At the rev-vdW-DF2 on r²SCAN+rVV10 geometries level, the reaction Hf-O + CH3OH → Hf-OCH3 + H-O of one molecule with one Hf-O bond in HfO2 glass (at one 2.2 Å bond picked as typical, with the attacked Hf bonded to 8 O, and the leaving O to 3 Hf at angles of 103° and 144° to the bond) (remark: barely checked against measurements; a learned potential made the glass; other bonds change too; probably about 0.2 eV too low, to judge by coupled cluster on molecules; the search is unsure in glasses with a metal; includes the molecule's move from another atom, where it may react more easily; the attacked bond doesn't fully break) shows a barrier to reaction from the molecule's energetically most favourable state beside the bond of 1.96 eV.